First-principles data

[MACE-MPA-0+D3(BJ) (machine-learned potential)] Na4SnO3 in Cc, -1.6% biaxial strain in the (100) plane: energy relative to the unstrained cell = 2.007 meV/atom, mean in-plane stress, positive in tension = -1.260 GPa
[SevenNet-l3i5 (machine-learned potential)] EuNi2As2 in I4/mmm, +1.6% biaxial strain in the (001) plane, other dimensions held: energy relative to the unstrained cell = 5.106 meV/atom, mean in-plane stress, positive in tension = 2.932 GPa